Simulation summary

amorphous HfO$_{2}$ with 6.7×10¹⁴ F atoms/cm², reaction Hf(NMe2)3* + F* → Hf vacancy + HfF(NMe2)3(g) at a top Hf atom (originally bonded to 5 F and 1 O), in-plane supercell area: 1.19 nm2 | HSE06-D3(BJ)//r2SCAN+rVV10 (remark: not checked against measurements; one patch of a glass that a learned potential made; the surface is metastable, as it has a lower form) | desorption energy of the etch product: 4.77 eV
molecular N$_{2}$ at an interstitial site in a-InGaZnO$_{4}$ with a reduced density of 5.53 g/cm³, site next to a void, relaxing at q = 0 to an N$_{2}$ molecule with no N–metal bonds, Fermi level at the CBM, referenced to gas-phase N$_{2}$ | DFT-r2SCAN (remark: a learned potential made the glass; not checked against measurements; without dispersion; one site in one model) | formation energy (charge 0): -0.11 eV
α-cristobalite SiO2(101) with 4.9 single silanols per nm², band of the Si-O stretch of OH bonded to Si (mixed with the bend of OH bonded to Si; motion of the slab's own bonds; 4 modes per cell) at the reacting site before the step O-H* + InMe3 → O-InMe2* + CH4, 1.6 nm² cell | r2SCAN+rVV10 (remark: not checked against measurements) | infrared intensity (per cell, field normal to the surface): 370 km/mol
Lu$_{2}$NiSn$_{6}$ (Cmmm), relaxed using the r2SCAN functional, a the shortest axis and b the longest | PBEsol + Boltzmann transport with a constant mean free path (remark: not checked against measurements) | transverse orbital magnetoresistance Δρ/ρ (averaged over three axes, with field times mean free path at 100 T nm): 3.2 % | transverse orbital magnetoresistance Δρ/ρ (averaged over three axes, with field times mean free path at 1000 T nm): 80 % | longitudinal orbital magnetoresistance Δρ/ρ (averaged over three axes, with field times mean free path at 100 T nm): 1.4 % | longitudinal orbital magnetoresistance Δρ/ρ (averaged over three axes, with field times mean free path at 1000 T nm): 22 %
Pd$_{5}$TlP (P4/mmm), DFT-r2SCAN optimised crystal structure | HSE06 + Boltzmann transport with a constant relaxation time (remark: the same calculation in r2SCAN missed its lab check on Hall coefficients for a constant mean free path; the mean Hall coefficient's sign depends on the scattering that is assumed) | ordinary weak-field Hall coefficient at 295 K (negative if electron-like) (field along a): 1.30 ×10⁻¹⁰ m³/C | ordinary weak-field Hall coefficient at 295 K (negative if electron-like) (field along c): 4.17 ×10⁻¹⁰ m³/C | ordinary weak-field Hall coefficient at 295 K (negative if electron-like) (averaged over directions): 2.25 ×10⁻¹⁰ m³/C
3C-carborundum (F$\bar{4}$3m), rhodium substitutional on silicon (Rh$_{\mathrm{Si}}$) | DFT-HSE06 (remark: a lower state may be missing; a charge may not be stable; a further charge may be stable) | lowest stable charge: -1 e
gaseous Zr(NH2)⁻, triplet, anion of: amidozirconium | B2GP-PLYP-D3(BJ)//ωB97X-D3(BJ) (remark: the singlet is spin-contaminated, so the true gap is probably about twice this; spin-contaminated) | electronic energy of the singlet relative to the triplet: 0.26 eV
CuAu-I ordered In$_{0.5}$Ga$_{0.5}$As (P$\bar{4}$m2), aluminum interstitial defect (Al$_{\mathrm{i}}$), atomically ordered alloy, minimum-energy site along the migration pathway | DFT-r2SCAN (remark: not checked against measurements) | relaxation volume (charge +3, Fermi level at the valence band top): 28.6 Å³ | relaxation volume (charge +3, Fermi level at the conduction band bottom): 74.7 Å³
adsorbate-free CoSi$_{2}$(111) cut to expose an intact Si-Co-Si sandwich layer, C atom (bonded to 3 H and N; one of 2 alike) of intact adsorbed HNMe2, areal coverage of 0.91 per square nanometer | RPBE ΔSCF on r2SCAN+rVV10 geometries (remark: its lab check passed, but had no case like this) | core-level C 1s binding energy (from the Fermi level, calibrated to one measured line): 286.00 eV
MoSi2 (I4/mmm), C11b structure, in compression along [110], other stresses relaxed | DFT-PBEsol (remark: past the first instability in r2SCAN) | true compressive stress (at 16% compressive strain): 89.0 GPa | true compressive stress (at 17.2% compressive strain): 90.1 GPa | true compressive stress (at 17.6% compressive strain): 90.0 GPa | true compressive stress (at 18% compressive strain): 89.4 GPa | true compressive stress (at 18.5% compressive strain): 88.0 GPa | true compressive stress (at 19% compressive strain): 86.1 GPa
dissociation AlI* → Al* + I* on Al/Rh-terminated RhAl(110) | optB88-vdW//rev-vdW-DF2 (remark: this method puts whole depositions too far uphill) | reaction energy (each species adsorbed separately): 0.09 eV
wurtzite-structure (B4) CoO(0001) with 5.7 bridging OH per nm², standing in for the native oxide of cobalt, reaction O-H* + MoO2Cl2 → O-MoO2Cl* + HCl, 1.40 nm² supercell, gas pressure 10 Pa | transition-state theory on rev-vdW-DF2//r2SCAN+rVV10 (remark: this method missed its lab check on sticking probabilities; a lower path may exist; a structure isn't fully relaxed; includes a rearrangement of the surface; other bonds change too; this method nearly closes the oxide's gap) | Arrhenius activation energy of the reaction from the adsorbed state (250 °C): 1.32 eV | log10 of the rate constant of the reaction from the adsorbed state in s⁻¹ (250 °C): -0.6
MoF$_{6}$ adsorption complex on an isolated two-dimensional WSe$_{2}$ single layer, associative (non-dissociative) adsorption at 0.66 nm⁻² | rev-vdW-DF2//r2SCAN+rVV10 (remark: not checked against measurements; the gap nearly closes, so it's sensitive to the cell and method) | adsorption energy (negative if bound): -0.38 eV
aqueous-phase scission of the silicon–oxygen bond in Si(OH)$_{2}$F-OSiH$_{3}$ (a molecular model for SiO$_{2}$) by HF, no further explicit waters, etchant at 1 mol/L, associative path | r2SCAN-D4/SMD//B3LYP-D4 (remark: this method missed its lab check; the change with temperature is unreliable) | log10 of the Eyring rate per bond in s⁻¹ (80 °C, 1 mol/L of etchant): -0.5
amorphous mixed oxide of indium, gallium and zinc in the atomic proportions 5:1:3, In atom (bonded to 5 O; to 6 O without the defect; 3.84 Å from the defect) at an O vacancy holding one H (charge +1; as H on metal; the missing O was bonded to 3 In and 1 Zn; nearest metals In at 1.9 Å, In at 2.5 Å, In at 2.5 Å, Zn at 2.6 Å and In at 3.3 Å) | DFT-r2SCAN (remark: not checked against measurements; a learned potential made the glass; includes a lasting rearrangement of the glass; without the cell's charged background, about 0.2 eV higher per unit of positive charge; with the core hole its sign may differ) | initial-state In 1s binding-energy shift (relative to its element's mean in the defect-free film): -0.11 eV | initial-state In 1s binding-energy shift (relative to the same atom without the defect): -0.15 eV
the gas-phase reaction Ta(CH3O)5 → Ta(CH3O)3(HCHO) + CH3OH | PBE0-D3(BJ) (remark: the same calculation in ωB97M-V missed its lab check on main-group barriers; the saddle lies below the separated products) | activation enthalpy at 298 K (one step): 180.0 kJ/mol | activation entropy at 298 K and 1 bar (one step): -24 J/(mol K)
P21/c ZrO$_{2}$ with 6.25% of the cations replaced by Ti, on a (001) polar-phase template at +3% epitaxial strain, in its own energetically favored orientation, one Zr$_{30}$Ti$_{2}$O$_{64}$ quasirandom configuration | DFT-r2SCAN (remark: not checked against measurements) | mean static permittivity (at fixed strain): 22.2 | static permittivity normal to the film (at fixed strain, with its long axis in the film's plane and its twofold axis in the film's plane): 25.1 | mean optical permittivity: 4.93 | lowest principal static permittivity (at fixed strain): 17.8 | middle principal static permittivity (at fixed strain): 23.2 | highest principal static permittivity (at fixed strain): 25.5
otherwise clean AlN(10-10), reaction NH3(g) + H* → NH2* + H2(g) (exchange with a surface group; the molecule's H atom bonds to the surface group's H atom, and the rest of the molecule stays on the surface) at a surface Al atom, 1.23 nm² cell | rev-vdW-DF2//r2SCAN+rVV10 (remark: not checked against measurements) | adsorption energy before reaction (negative if bound): -1.96 eV | reaction energy (from the separated reactants to the separated products): -0.77 eV | reaction energy (from the separated reactants to the adsorbed products, before desorption): -0.98 eV | desorption energy of the gaseous product: 0.21 eV
the reaction cyclo[CCHCHCHCH]* → CHCHCHCHC* on Ni/Si-terminated NiSi(010) (axes b < a < c) | RPBE//rev-vdW-DF2 (remark: not checked against measurements; the surface itself rearranges) | reaction energy (each species adsorbed separately): -0.17 eV
single Rh adatom on 2 ML pseudomorphic Ru/Rh(111) | RPBE (remark: not checked against measurements; the added element's arrangement is assumed) | hopping diffusion barrier in the easiest direction: 0.426 eV
a-In$_{2}$O$_{3}$, O atom (bonded to 4 In at 2.15 to 2.34 Å), non-defective cell, melt-quench realization 3 | HSE06 on r2SCAN geometries (remark: such values missed their lab check; a learned potential made the glass) | quadrupole coupling C_Q of ¹⁷O: 1.83 MHz
CH2C(O)O adsorbed on Co(0001) | rev-vdW-DF2 | shortest bond from adsorbate C to surface Co: 2.04 Å | shortest bond from adsorbate O to surface Co: 2.01 Å | longest C-H bond length within the adsorbate: 1.11 Å | C-C bond length within the adsorbate: 1.46 Å | longest C-O bond length within the adsorbate: 1.35 Å
gaseous OsCl3, name: osmium trichloride | ωB97M-V without VV10//ωB97X-D3(BJ) | dipole moment: 0.43 D
RuAl (Pm-3m), free-standing 0.78 nm thick (111) film, 9 atomic layers, both faces Al-terminated, with 6.5 O atoms/nm² adsorbed in an ordered layer on the top face | PBEsol on rescaled r2SCAN geometries (remark: this method missed its lab check on elements' work functions) | work function (mean of the top and bottom faces): 5.17 eV